formula & case & functional & remark & result \\
\hline
cleavage of the Ga–Sb bond by H$_{3}$PO$_{4}$ in water for the GaCl$_{2}$(H$_{2}$O)-SbH$_{2}$ cluster model of GaSb & 3 further explicit waters, etchant at 1 mol/L, a path on which the metal first binds the new group & ωB97M-V/SMD//B3LYP-D4 & this method missed its lab check; includes the metal's uptake of water; the metal may hold too few waters & ΔG of the reactant complex vs. separated reactants (25 °C) 9.8 kJ mol⁻¹; Gibbs energy of the first transition state relative to the separated reactants (Ga-O forms, Ga-O breaks and 2 H transfers, 25 °C) 34.0 kJ/mol; ΔG of the first intermediate (bond unbroken, new non-aqua ligand on the metal) vs. separated reactants at 25 °C -13.4 kJ mol⁻¹; ΔG(TS2, 2 H transfers) vs. separated reactants at 25 °C 71.0 kJ mol⁻¹; ΔG(separated reactants → Int2) at 25 °C, with the bond still intact and a new ligand other than water on the metal 29.7 kJ mol⁻¹; Gibbs energy of the third transition state relative to the separated reactants (Ga-O forms and Ga-Sb breaks, 25 °C) 48.9 kJ/mol \\
threefold-coordinated Ga atom with one dangling bond and three N neighbours, near the interface between SiO$_{2}$ and the polar faces of Al$_{0.25}$Ga$_{0.75}$N & 0.6 Å into the Al0.25Ga0.75N from interface 1, the metal face, (0001), of Al0.25Ga0.75N against SiO2, total charge 0, reaction: among the atoms of Ga-H + H′2, a step that breaks Ga-H and H-H and forms Ga-O and H-H & HISS & one path at one site in one model; a more direct path may be much lower; the H2 is bound to the site; the products have a lower arrangement; not checked against measurements & reverse reaction barrier 0.20 eV \\
zinc-blende BN & complex of C on the B site and Mg on the B site ($\mathrm{C_{B}}$–$\mathrm{Mg_{B}}$), charge +1, spin 1/2, about Cs symmetry, nucleus: N with 3 B at 1.52 to 1.53 Å and 1 Mg at 1.85 Å, with the most spin & r2SCAN on HSE06 geometries & - & ¹⁴N quadrupole coupling constant e²qQ/h -0.51 MHz; ∫(ρ↑ − ρ↓) dV over the atom's Voronoi cell 0.305 electrons \\
a shorted capacitor of wurtzite Al0.86B0.14N (0001) between Si-ended NiSi2(111) electrodes & 8 cation planes thick, ordered alloy with zigzag chains of the rarer cation, fluorite-type NiSi2 strained to fit the film, abrupt single-domain model, planes counted from the interface that the polarization points away from & r2SCAN+rVV10 & not checked against measurements; the electrode is strained by up to 5.8%; an electrode reconstructed & PDOS of cation plane 7 at the Fermi level 0.0024 per eV per cation; PDOS of cation plane 8 at the Fermi level 0.022 per eV per cation \\